DFT results

When Ga_{Mg} in wolframite-type magnesium molybdate (on 1 of 4 sublattice sites) is calculated with DFT-r2SCAN, the total spin moment per cell is 1 Bohr magnetons and the largest single-site spin moment (m_max) is 0.505 Bohr magnetons.